Calculated properties

r²SCAN + Landauer transport gives H at the Σ = 9 (114)[1-10] symmetric tilt grain boundary in bcc Mo (interstitial solute, N/A = 1.19 nm⁻²) (remark: this method missed its lab check on pure metals' clean boundaries) a solute-induced increase in specific grain boundary resistance of -0.026 fΩ m², a resistance–area product (RA) of 0.864 fΩ m², a mean probability of electron backscattering at the interface of 51.5 % and a Landauer conductance per unit area of 0.5959 ×10¹⁵ S/m².